Calculated properties

compound  symmetry  case  functional  result  experiment
TmHO  P2₁/c  -  DFT (r2SCAN)  lattice thermal conductivity along a at 300 K by the Boltzmann equation in r2SCAN 14.19 W/(m K); lattice thermal conductivity along b at 300 K by the Boltzmann equation in r2SCAN 25.15 W/(m K); lattice thermal conductivity along c at 300 K by the Boltzmann equation in r2SCAN 28.55 W/(m K); free path beyond which half of the heat is carried at 300 K by the Boltzmann equation in r2SCAN 98.3 nm; mean lattice thermal conductivity with one isotope of each element at 300 K by the Boltzmann equation in r2SCAN 22.91 W/(m K); share of the heat-carrying phonons' scattering that is by four-phonon collisions at 300 K by the Boltzmann equation in r2SCAN 3.1 %  -
Ta₁₀Sb₅As₂Te  Pm  -  r2SCAN+rVV10  formation energy -0.33 eV/atom  -
PtTe₄  P4/m  -  r2SCAN+rVV10  density 8.35 g/cm³; cohesive energy 3.31 eV/atom; states at Fermi level 0.595 per eV per atom  -
LiAl3  R-3m  -  DFT (r2SCAN)  shear modulus 28 GPa; Young's modulus 74 GPa  -
Ta₃AuO₈  Ibam  -  DFT (r2SCAN)  magnetic moment 0.00 μB/atom  -
ordered Cs₂Te₁.₅SeS₀.₅  P1  -  r2SCAN+rVV10  formation energy -1.00 eV/atom  -
Mo₄N₃H  P6₃/mmc  -  DFT-PBEsol  shear modulus 204 GPa; Young's modulus 512 GPa  -
Al₄CoSr  Pmma  spin-orbit: if heavy  phonons alone in r2SCAN, at 300 K  phonon-limited resistivity at 300 K in r2SCAN, with any correction for spin-orbit coupling 23.81 μΩ cm; mean free path of electrons at 300 K in r2SCAN, with any correction for spin-orbit coupling 9.5 nm  -
LiMnAu6  Fm-3m  -  DFT (r2SCAN)  bulk modulus 126 GPa  -
Pb₂GeTa₄O₁₃  P2₁  -  G0W0 with spin-orbit coupling  theoretical band gap 4.17 eV  -
MnFeSi2  P21  -  DFT (r2SCAN)  largest atomic moment 1.99 μB; magnetisation 0.81 T; size of the spin polarisation at Fermi level 68 %  -
BeBCN₃  P6₃/m  -  DFT (r2SCAN)  energy above competing phases -9 meV/atom  -
As₂S₃  P2₁/c  -  HSE06+D3  theoretical least direct gap 2.75 eV; density 3.75 g/cm³  density = 3.49 g/cm³ (orpiment, from X-ray cell); As2S3 (phase not stated): smallest direct gap = 2.9 eV (single crystal, optical absorption and reflectivity)
TiTlSe₂  P6₃/mmc  -  DFT-PBEsol  density 7.54 g/cm³; energy above competing phases 21 meV/atom; states at Fermi level 0.65 per eV per atom  -
Sn₂Cu₃KO₆  C2/m  -  DFT (r2SCAN)  density 5.50 g/cm³; energy above competing phases 76 meV/atom; cohesive energy 4.30 eV/atom  -
Cd2SbP3  P41  temperature: 300  Boltzmann equation in PET-MAD, on a structure that the potential relaxed and DFT didn't  share of the lattice thermal conductivity that is tunnelling between modes at 300 K by the Boltzmann equation in a learned potential 2.82 %; share of the heat-carrying phonons' scattering that is by four-phonon collisions at 300 K by the Boltzmann equation in a learned potential 9.7 %; free path beyond which half of the heat is carried at 300 K by the Boltzmann equation in a learned potential 99.4 nm; lattice thermal conductivity along a at 300 K by the Boltzmann equation in a learned potential 2.56 W/(m K); lattice thermal conductivity along b at 300 K by the Boltzmann equation in a learned potential 2.56 W/(m K); lattice thermal conductivity along c at 300 K by the Boltzmann equation in a learned potential 2.52 W/(m K)  -
molybdenite (MoS₂)  P6₃/mmc  temperature: 300  r2SCAN+D4  lattice thermal conductivity in its best direction at 300 K by the Boltzmann equation in r2SCAN 100.66 W/(m K); mean lattice thermal conductivity with one isotope of each element at 300 K by the Boltzmann equation in r2SCAN 81.59 W/(m K); share of the heat-carrying phonons' scattering that is by four-phonon collisions at 300 K by the Boltzmann equation in r2SCAN 1.8 %; free path beyond which half of the heat is carried at 300 K by the Boltzmann equation in r2SCAN 157.5 nm; lattice thermal conductivity along a at 300 K by the Boltzmann equation in r2SCAN 100.66 W/(m K); lattice thermal conductivity along b at 300 K by the Boltzmann equation in r2SCAN 100.66 W/(m K)  thermal conductivity = 50 W/(m K) (in the basal plane, bulk)
GaTaSi  Cmcm  -  Meep, on r2SCAN+D4  wire-grid extinction ratio at 365 nm 47.8 dB; wire-grid transmittance at 365 nm 60 %  -
CrV₄C₄  I4/m  (001)-oriented surface  DFT (r2SCAN)  work function 4.27 eV  -
Bi₂Po₃  R-3m  -  r2SCAN+rVV10  shear modulus 19 GPa; Young's modulus 49 GPa  -
HfHo₂O₂N₂  Pbam  (121)-oriented surface  DFT (r2SCAN)  surface energy 1.54 J/m2  -
Sr₆YGaB₆O₁₈  R-3  -  DFT (r2SCAN)  formation energy -3.05 eV/atom  -
Mg2Ga2(CN2)5  C2/c  -  r2SCANh  formation energy -0.35 eV/atom  -
Zn₆TlNaK₂O₈  P2₁  -  DFT (r2SCAN)  formation energy -1.47 eV/atom  -